{"formula": "HfO2/SiO2/Si(110)", "case": "O atom (bonded to 1 Si at 1.59 Å and 2 Hf at 2.13 to 2.47 Å; 1.0 Å into the amorphous SiO2 from the SiO2/HfO2 interface nearest the channel's upper face) in a stack", "xc": "HSE06", "remark": "one small model of the interface", "net charge on O from ground-state IAO population analysis [e]": -0.87}
{"formula": "SiO2 on Si(001)", "case": "O atom (bonded to 2 Si at 1.62 to 1.65 Å with an angle of 137°; 2.0 Å from the defect's centre; 1.9 Å into the amorphous SiO2 from the interface) at a Si dangling bond (backed by three O) with added F (charge 0; 2.9 Å into the amorphous SiO2 from the interface) in a stack", "xc": "HSE06", "remark": "one small model of the interface", "net charge on O from ground-state IAO population analysis [e]": -0.92}
{"formula": "amorphous SiO2 with a monoclinic HfO2(001) overlayer", "case": "O atom (bonded to 1 H at 0.97 Å and 2 Hf at 2.19 Å; bonded to the added H; 0.7 Å into the monoclinic HfO2 from the interface) at an O vacancy with added 2 H (charge +4; 1.6 Å into the monoclinic HfO2 from the interface) in a stack", "xc": "HSE06", "remark": "one small model of the interface; the passivant doesn't stay bonded at the defect", "net charge on O from ground-state IAO population analysis [e]": -0.79}
{"formula": "Al2O3/SiO2/Si(001)", "case": "O atom (bonded to 2 Si at 1.62 to 1.64 Å with an angle of 117°; 2.5 Å into the amorphous SiO2 from the Si/SiO2 interface at the channel's lower face) in a stack", "xc": "HSE06", "remark": "one small model of the interface", "net charge on O from ground-state IAO population analysis [e]": -0.90}
{"formula": "amorphous SiO2 with an orthorhombic Hf0.5Zr0.5O2(100) overlayer", "case": "O atom (bonded to 3 Si at 1.80 to 1.86 Å; 4.7 Å from the defect's centre; 4.7 Å into the amorphous SiO2 from the interface) at an O vacancy (charge +2; 4.6 Å into the amorphous SiO2 from the interface) in a stack", "xc": "HSE06", "remark": "one small model of the interface; the alloy is an ordered stand-in; atoms move off their sites", "net charge on O from ground-state IAO population analysis [e]": -0.84}
{"formula": "HfO2/Si(001) stack", "case": "O atom (bonded to 2 Hf at 1.98 to 1.99 Å with an angle of 128°; 2.5 Å into the amorphous HfO2 from the interface) in a stack", "xc": "HSE06", "remark": "one small model of the interface", "net charge on O from ground-state IAO population analysis [e]": -0.78}
{"formula": "Al2O3 on In0.5Ga0.5As(001) with cation termination", "case": "O atom (bonded to 3 Al at 1.78 to 1.79 Å; 2.5 Å from the defect's centre; 5.7 Å into the amorphous Al2O3 from the interface) at an O vacancy (charge +2; 4.5 Å into the amorphous Al2O3 from the interface) in a stack", "xc": "HSE06", "remark": "one small model of the interface; the alloy is an ordered stand-in", "net charge on O from ground-state IAO population analysis [e]": -0.89}
{"formula": "SiO2 on the polar planes of GaN", "case": "O atom (bonded to 2 Si at 1.63 Å with an angle of 130°; 5.0 Å from the defect's centre; 4.4 Å into the amorphous SiO2 from the interface at the Ga face (0001) of GaN) at an O vacancy (charge 0; 3.6 Å into the amorphous SiO2 from the interface at the Ga face (0001) of GaN) in a stack", "xc": "HSE06", "remark": "one small model of the interface", "net charge on O from ground-state IAO population analysis [e]": -0.92}
{"formula": "Al2O3 on (0001) GaN", "case": "O atom (bonded to 3 Al at 1.76 to 1.85 Å; 5.2 Å into the amorphous Al2O3 from the interface at the Ga face (0001) of GaN) in a stack", "xc": "HSE06", "remark": "one small model of the interface; the glass has partly ordered", "net charge on O from ground-state IAO population analysis [e]": -0.89}
{"formula": "non-crystalline HfO2 layer over a non-crystalline InGa3Zn2O8 underlayer", "case": "O atom (bonded to 1 Ga at 1.75 Å, 1 Zn at 2.00 Å and 1 In at 2.08 Å; 3.0 Å from the defect's centre; 1.8 Å into the amorphous InGa3Zn2O8 from the interface) at an O vacancy with added F (charge +1; 0.8 Å into the amorphous InGa3Zn2O8 from the interface) in a stack", "xc": "HSE06", "remark": "one small model of the interface; includes a wider rearrangement of the stack", "net charge on O from ground-state IAO population analysis [e]": -0.94}
{"formula": "non-crystalline Al2O3 layer over a non-crystalline InGaZn4O7 underlayer", "case": "O atom (bonded to 1 Al at 1.84 Å, 1 Zn at 2.04 Å and 2 In at 2.23 to 2.49 Å; 3.9 Å from the defect's centre; 0.2 Å into the amorphous InGaZn4O7 from the interface) at an O vacancy with added 2 F (charge 0; 0.9 Å into the amorphous Al2O3 from the interface) in a stack", "xc": "HSE06", "remark": "one small model of the interface", "net charge on O from ground-state IAO population analysis [e]": -0.96}
{"formula": "a-HfO2/ML-MoS2", "case": "O atom (bonded to 1 H at 0.98 Å and 2 Hf at 2.11 to 2.12 Å; bonded to the added H; 6.4 Å into the amorphous HfO2 from the interface) at interstitial H (charge +1; 5.9 Å into the amorphous HfO2 from the interface) in a stack", "xc": "HSE06 on HSE06+D3(BJ) geometries", "remark": "one small model of the interface", "net charge on O from ground-state IAO population analysis [e]": -0.76}
{"formula": "GeO2/Ge(110) stack", "case": "O atom (bonded to 2 Ge at 1.74 Å with an angle of 143°; 5.6 Å into the amorphous GeO2 from the interface) in a stack", "xc": "HSE06", "remark": "one small model of the interface", "net charge on O from ground-state IAO population analysis [e]": -0.85}
{"formula": "amorphous La2O3 on amorphous HfO2", "case": "O atom (bonded to 3 Hf at 2.04 to 2.21 Å; 5.4 Å into the amorphous HfO2 from the interface) in a stack", "xc": "HSE06", "remark": "one small model of the interface", "net charge on O from ground-state IAO population analysis [e]": -0.77}
{"formula": "non-crystalline Al2O3 layer over a non-crystalline In3GaZn2O8 underlayer", "case": "O atom (bonded to 2 Al at 1.79 to 1.80 Å and 1 Ga at 1.90 Å; 1.3 Å into the amorphous Al2O3 from the interface) in a stack", "xc": "HSE06", "remark": "one small model of the interface", "net charge on O from ground-state IAO population analysis [e]": -0.86}
{"formula": "SiO2 on 4H-SiC(0001) and (000-1)", "case": "O atom (bonded to 1 H at 0.98 Å and 2 Si at 1.76 Å; 4.2 Å from the defect's centre; 4.3 Å into the amorphous SiO2 from the interface at the Si face (0001) of 4H-SiC) at an O vacancy (charge +2; 3.8 Å into the amorphous SiO2 from the interface at the C face (000-1) of 4H-SiC) in a stack", "xc": "HSE06", "remark": "one small model of the interface; atoms move off their sites", "net charge on O from ground-state IAO population analysis [e]": -0.76}